Calculations on SnSe₂ (space group No. 20) with GGA-PBEsol (remark: doubtful) yield a relative permittivity ε_r (electronic contribution, averaged over directions) of 8.588 and an orientationally averaged refractive index in the long-wavelength limit of 2.930. When SnSe2 (P-3m1) is measured, the electronic permittivity is 9.4 (along c, infrared reflectivity) and the refractive index is 3.26 (in the basal plane).

With GGA-PBEsol, we obtain for TaIn₂AsO₈ (space group No. 65) a B_0 of 188 GPa.